DFT results

Calculations on adsorbed WOCl4 on clean RuAl(110) (molecular adsorbate, areal density 1.00 nm⁻²) with rev-vdW-DF2 (remark: at best metastable, as a reacted form is lower in r2SCAN+rVV10) yield a shortest bond from adsorbate W to surface Ru of 2.72 Å.
With r2SCAN+rVV10, we obtain for W(CO)6 adsorbed on bare Ru(0001) (coverage 0.99 per nm², intact) (remark: at best metastable, as a reacted form is lower in r2SCAN+rVV10) a shortest bond from adsorbate W to surface Ru of 2.71 Å, a shortest bond from adsorbate C to surface Ru of 1.99 Å, a shortest bond from adsorbate O to surface Ru of 2.17 Å, a largest change in W-C bond length on adsorption of 0.350 Å and a largest change in C-O bond length on adsorption of 0.112 Å.